{"compound": "Hf2Se7Te", "space_group": "No. 6", "method": "LDA", "remark": "doubtful: it includes the strain energy of another functional's geometry", "alloy formation enthalpy from the P4/mcc parent compounds HfTe4 and HfSe4 [meV/atom]": 1.444}